Computed values

Task: estimate the r2SCAN meta-GGA result for ZrO<sub>2</sub> (polar orthorhombic, No. 29) doped with In and Ta on 6.25% and 6.25% of the cation sites respectively (stress-free, one quasi-random Zr28In2Ta2O64 cell) (remark: not checked against measurements).
Answer: mean optical dielectric constant 5.04

Q: What does DFT-LDA give for monoclinic (P21/c) Hf0.5Zr0.5O2 with Y on 6.25% of the cation sites and compensating vacancies on 1.56% of the O sites (stress-free, one quasi-random Hf15Zr15Y2O63 cell) (remark: not checked against measurements)?
A: The mean optical dielectric constant is 5.04.

Q: What does DFT-LDA give for tetragonal (P42/nmc) Hf0.5Zr0.5O2 with Be on 3.12% of the cation sites and compensating vacancies on 1.56% of the O sites (clamped to the polar phase's (111) plane at -2% biaxial strain, in its own lowest orientation, one quasi-random Zr16Hf15BeO63 cell) (remark: not checked against measurements; the tetragonal cell is distorted, and is tetragonal only on average)?
A: The mean optical dielectric constant is 5.25.

Task: estimate the r2SCAN meta-GGA result for aluminum-doped tetragonal HfO<sub>2</sub> (space group P42/nmc) with Al on 12.5% of its cation sites and compensating vacancies on 3.12% of its O sites (clamped to the polar phase's (111) plane at +2% biaxial strain, in its own lowest orientation, one quasi-random Hf28Al4O62 cell) (remark: not checked against measurements; the tetragonal cell is distorted, and is tetragonal only on average).
Answer: mean optical dielectric constant 4.41

Task: estimate the r2SCAN meta-GGA result for tetragonal (P42/nmc) ZrO2 with uncompensated vacancies on 4.69% of the O sites (stress-free, Zr32O61 cell) (remark: not checked against measurements).
Answer: mean optical dielectric constant 5.83

Task: estimate the r²SCAN+rVV10 result for polar Pca2₁ Hf<sub>0.5</sub>Zr<sub>0.5</sub>O<sub>2</sub> containing Sm on 18.8% of cation sites together with compensating O-site vacancies on 4.69% of O sites (stress-free, one quasi-random Hf13Zr13Sm6O61 cell) (remark: not checked against measurements; the polar phase is strongly distorted; a more distorted form of the stress-free polar phase is lower).
Answer: mean optical dielectric constant 4.72

Task: estimate the r²SCAN+rVV10 result for 6.25 cat.% La-doped monoclinic (P21/c) ZrO<sub>2</sub> with charge-compensating vacancies on 1.56% of the oxygen sites and the dopants filling consecutive cation planes perpendicular to the c axis of the polar phase (stress-free, Zr30La2O63 cell) (remark: not checked against measurements).
Answer: mean optical dielectric constant 4.86

Task: estimate the DFT (PBEsol) result for monoclinic (P21/c) HfO2 with Ta on 12.5% of the cation sites and N on 6.25% of the anion sites (stress-free, one quasi-random Hf28Ta4O60N4 cell) (remark: not checked against measurements).
Answer: mean optical dielectric constant 5.34

Task: estimate the DFT-LDA result for orthorhombic Pca2_1 ZrO<sub>2</sub> with Al and Ge on 12.5% and 6.25% of the cation sites and compensating V_O on 3.12% of the O sites (stress-free, one quasi-random Zr26Al4Ge2O62 cell) (remark: not checked against measurements; the polar phase is strongly distorted).
Answer: mean optical dielectric constant 5.14

Q: What does r²SCAN+rVV10 give for monoclinic (P21/c) Hf0.5Zr0.5O2 with La on 3.12% of the cation sites, Ga on 3.12% of the cation sites and compensating vacancies on 1.56% of the O sites (stress-free, one quasi-random Hf15Zr15LaGaO63 cell) (remark: not checked against measurements)?
A: The mean optical dielectric constant is 4.70.

Task: estimate the HSE06 hybrid DFT result for orthorhombic Pca2_1 HfO<sub>2</sub> with Al and Si on 12.5% and 6.25% of the cation sites and compensating V_O on 3.12% of the O sites (stress-free, one quasi-random Hf26Al4Si2O62 cell) (remark: not checked against measurements; the polar phase is strongly distorted).
Answer: mean optical dielectric constant 4.12

Task: estimate the r2SCAN meta-GGA result for gadolinium-doped tetragonal HfO<sub>2</sub> (space group P42/nmc) with Gd on 6.25% of its cation sites and compensating vacancies on 1.56% of its O sites (clamped to the polar phase's (001) plane at 0% biaxial strain, in its own lowest orientation, one quasi-random Hf30Gd2O63 cell) (remark: not checked against measurements; the tetragonal cell is distorted, and is tetragonal only on average).
Answer: mean optical dielectric constant 4.65

Q: What does r²SCAN+rVV10 give for tetragonal (P42/nmc) HfO2 with Er on 6.25% of the cation sites and compensating vacancies on 1.56% of the O sites (clamped to the polar phase's (111) plane at -2% biaxial strain, in its own lowest orientation, one quasi-random Hf30Er2O63 cell) (remark: not checked against measurements; the tetragonal cell is distorted, and is tetragonal only on average)?
A: The mean optical dielectric constant is 4.65.

Task: estimate the DFT (PBEsol) result for (In, Nb)-codoped t-ZrO<sub>2</sub> (P42/nmc) with dopants on 6.25% and 6.25% of cation sites, respectively (stress-free, one quasi-random Zr28In2Nb2O64 cell) (remark: not checked against measurements).
Answer: mean optical dielectric constant 5.62

Task: estimate the r2SCAN meta-GGA result for Hf<sub>0.5</sub>Zr<sub>0.5</sub>O<sub>2</sub> (polar orthorhombic, No. 29) doped with Al and W on 6.25% and 3.12% of the cation sites respectively (stress-free, one quasi-random Zr15Hf14Al2WO64 cell) (remark: not checked against measurements).
Answer: mean optical dielectric constant 4.82

Q: What does r2SCAN meta-GGA give for aluminum-doped tetragonal Hf<sub>0.75</sub>Zr<sub>0.25</sub>O<sub>2</sub> (space group P42/nmc) with Al on 12.5% of its cation sites and compensating vacancies on 3.12% of its O sites (stress-free, one quasi-random Hf21Zr7Al4O62 cell) (remark: not checked against measurements; the tetragonal cell is distorted, and is tetragonal only on average)?
A: The mean optical dielectric constant is 4.55.

Q: What does r²SCAN+rVV10 give for the P21/c monoclinic phase of ZrO<sub>2</sub> with Mn dopants at 3.12% of cation sites and charge-neutralizing O vacancies at 1.56% of sites (stress-free, one quasi-random Zr31MnO63 cell) (remark: not checked against measurements)?
A: The mean optical dielectric constant is 4.86.

Task: estimate the DFT (PBEsol) result for Hf<sub>0.5</sub>Zr<sub>0.5</sub>O<sub>2</sub> (polar orthorhombic, No. 29) doped with Lu and Ta on 6.25% and 6.25% of the cation sites respectively (stress-free, one quasi-random Hf14Zr14Lu2Ta2O64 cell) (remark: not checked against measurements).
Answer: mean optical dielectric constant 5.35

Task: estimate the DFT-LDA result for tetragonal (P42/nmc) HfO2 with Ba on 3.12% of the cation sites and compensating vacancies on 1.56% of the O sites (clamped to the polar phase's (001) plane at +1% biaxial strain, in its own lowest orientation, one quasi-random Hf31BaO63 cell) (remark: not checked against measurements; the tetragonal cell is distorted, and is tetragonal only on average).
Answer: mean optical dielectric constant 5.12

Q: What does r2SCAN meta-GGA give for La,Ti-codoped m-ZrO<sub>2</sub> (P21/c), 6.25% La and 3.12% Ti per cation site, compensating V_O on 1.56% of O sites (stress-free, one quasi-random Zr29La2TiO63 cell) (remark: not checked against measurements)?
A: The mean optical dielectric constant is 4.83.

Q: What does DFT (PBEsol) give for tetragonal (P42/nmc) ZrO2 with Sc on 6.25% of the cation sites and compensating vacancies on 1.56% of the O sites (clamped to the polar phase's (111) plane at +2% biaxial strain, in its own lowest orientation, one quasi-random Zr30Sc2O63 cell) (remark: not checked against measurements; the tetragonal cell is distorted, and is tetragonal only on average)?
A: The mean optical dielectric constant is 5.43.

Q: What does r²SCAN+rVV10 give for tetragonal (P42/nmc) Hf0.5Zr0.5O2 with Al on 6.25% of the cation sites, Ge on 3.12% of the cation sites and compensating vacancies on 1.56% of the O sites (stress-free, one quasi-random Zr15Hf14Al2GeO63 cell) (remark: not checked against measurements; the tetragonal cell is distorted, and is tetragonal only on average)?
A: The mean optical dielectric constant is 4.75.

Q: What does r2SCAN meta-GGA give for tetragonal (P42/nmc) ZrO2 with Mg on 6.25% of the cation sites and compensating vacancies on 3.12% of the O sites (stress-free, one quasi-random Zr30Mg2O62 cell) (remark: not checked against measurements)?
A: The mean optical dielectric constant is 4.92.

Q: What does DFT (PBEsol) give for (Gd, Ta)-codoped t-HfO<sub>2</sub> (P42/nmc) with dopants on 12.5% and 12.5% of cation sites, respectively (stress-free, one quasi-random Hf24Gd4Ta4O64 cell) (remark: not checked against measurements; the tetragonal cell is distorted, and is tetragonal only on average)?
A: The mean optical dielectric constant is 5.21.

Q: What does r2SCAN meta-GGA give for tetragonal (P42/nmc) Hf0.5Zr0.5O2 with Ge on 6.25% of the cation sites (clamped to the polar phase's (111) plane at 0% biaxial strain, in its own lowest orientation, one quasi-random Hf15Zr15Ge2O64 cell) (remark: not checked against measurements; the tetragonal cell is distorted, and is tetragonal only on average)?
A: The mean optical dielectric constant is 4.81.

Q: What does r2SCAN meta-GGA give for Ti-doped tetragonal Hf<sub>0.5</sub>Zr<sub>0.5</sub>O<sub>2</sub> (P42/nmc) with 3.12% of the cation sites substituted (stress-free, one quasi-random Zr16Hf15TiO64 cell) (remark: not checked against measurements)?
A: The mean optical dielectric constant is 4.95.

Task: estimate the r2SCAN meta-GGA result for polar Pca2₁ Hf<sub>0.25</sub>Zr<sub>0.75</sub>O<sub>2</sub> containing Ba on 6.25% of cation sites together with compensating O-site vacancies on 3.12% of O sites (stress-free, one quasi-random Zr23Hf7Ba2O62 cell) (remark: not checked against measurements).
Answer: mean optical dielectric constant 4.88

Q: What does r²SCAN+rVV10 give for monoclinic (P21/c) ZrO2 with Al on 12.5% of the cation sites and compensating vacancies on 3.12% of the O sites (stress-free, one quasi-random Zr28Al4O62 cell) (remark: not checked against measurements)?
A: The mean optical dielectric constant is 4.67.

Task: estimate the HSE06 hybrid DFT result for tetragonal (P42/nmc) HfO2 with Sb on 18.8% of the cation sites and compensating vacancies on 4.69% of the O sites (stress-free, one quasi-random Hf26Sb6O61 cell) (remark: not checked against measurements; the tetragonal cell is distorted, and is tetragonal only on average).
Answer: mean optical dielectric constant 4.64

Task: estimate the DFT (PBEsol) result for Pca2_1 HfO<sub>2</sub>:Ta with 12.5% Ta and 3.12% charge-compensating vacancies, both on the cation sublattice (stress-free, one quasi-random Hf27Ta4O64 cell) (remark: not checked against measurements).
Answer: mean optical dielectric constant 5.26

Q: What does DFT-LDA give for Si-doped polar orthorhombic Hf<sub>0.5</sub>Zr<sub>0.5</sub>O<sub>2</sub> (Pca2₁) with Si on 6.25% of cation sites (stress-free, one quasi-random Hf15Zr15Si2O64 cell) (remark: not checked against measurements)?
A: The mean optical dielectric constant is 5.20.

Q: What does r2SCAN meta-GGA give for P42/nmc ZrO<sub>2</sub> in which cerium atoms grouped on neighbouring sites replace 12.5% of the host cations (stress-free, Zr28Ce4O64 cell) (remark: not checked against measurements)?
A: The mean optical dielectric constant is 5.32.